Simulation summary

Q: What does RPBE give for a (010) slab of CoTeSe (No. 29) (slab: large)?
A: The RPBE ΔE<sub>ads</sub>(*Cl) is -0.16 eV.

Q: What does RPBE give for a (10-14) slab of TaMgN<sub>2</sub> (No. 166) (slab: large)?
A: The RPBE ΔE<sub>ads</sub>(*Cl) is -1.55 eV, the RPBE adsorption energy of OH is -1.03 eV and the RPBE adsorption energy of Cl relative to that of OH is -0.52 eV.

Q: What does RPBE give for a (001) slab of Ti<sub>22</sub>N<sub>29</sub> (No. 12)?
A: The RPBE ΔE<sub>ads</sub>(*Cl) is 0.03 eV.

Q: What does RPBE give for Ti<sub>4</sub>N<sub>5</sub> (No. 87) (slab: large) (remark: −0.98 eV on another face)?
A: The RPBE ΔE<sub>ads</sub>(*Cl) is -0.64 eV.